[BEEF-vdW on rescaled rev-vdW-DF2 geometries] substitutional Pt on one Si site 2.7 Å below the Si-terminated IrSi(011) surface, shortest axis b, longest axis c (remark: the same calculation in rev-vdW-DF2 missed its lab check on pure metals; reference state: a whole plane shifted sideways, so it may depend on the slab's size): energy of the impurity at this site relative to the same kind of site 4.5 Å deep (negative means more stable here) = -0.04 eV